Calculated properties

We ran r²SCAN+rVV10 on Ba2S2Sb3ScTh2 [I4/mmm] and found that its elastic shear modulus is 34 GPa and its modulus of elasticity in tension is 87 GPa.

We ran DFT (r2SCAN) on O2Ti [Cmcm] and found that its elastic shear modulus is 68 GPa and its modulus of elasticity in tension is 183 GPa. Experiment gives O2Ti (phase not stated) a Young's modulus of 280 GPa (typical, dense ceramic). Experiment gives O2Ti (rutile, P42/mnm) a shear modulus of 112.4 GPa (ultrasonic).

We ran r²SCAN+rVV10 on AuIn2PdRh [Cmmm] and found that its elastic shear modulus is 39 GPa and its modulus of elasticity in tension is 108 GPa.

We ran DFT (r2SCAN) on As6CaO24Th4 [I-4m2] and found that its elastic shear modulus is 37 GPa and its modulus of elasticity in tension is 101 GPa.

We ran DFT (r2SCAN) on Al [Pm] and found that its elastic shear modulus is 28 GPa and its modulus of elasticity in tension is 72 GPa. In the lab, Al (Fm-3m) shows a Young's modulus of 70 GPa (thin rod). In the lab, Al (fcc, Fm-3m) shows a shear modulus of 25 GPa (298 K).

When AlBa2BiO6 [Fm-3m] is calculated with DFT (r2SCAN), the elastic shear modulus is 94 GPa and the modulus of elasticity in tension is 231 GPa.

We ran DFT (r2SCAN) on F6K3Lu [Ia-3] and found that its elastic shear modulus is 13 GPa and its modulus of elasticity in tension is 34 GPa.

When NbTeI3 [P2/c] is calculated with r²SCAN+rVV10, the elastic shear modulus is 6 GPa and the modulus of elasticity in tension is 16 GPa.

We ran DFT (r2SCAN) on AgGaS4Si [I-4] and found that its elastic shear modulus is 22 GPa and its modulus of elasticity in tension is 57 GPa.

We ran r²SCAN+U on cubic MoNa2O4 and found that its elastic shear modulus is 33 GPa and its modulus of elasticity in tension is 85 GPa.

When NaDyMgSe3 [P21/c] is calculated with DFT (r2SCAN), the elastic shear modulus is 29 GPa and the modulus of elasticity in tension is 72 GPa.

When B2C2Sr [P4/mbm] is calculated with DFT (r2SCAN), the elastic shear modulus is 95 GPa and the modulus of elasticity in tension is 231 GPa.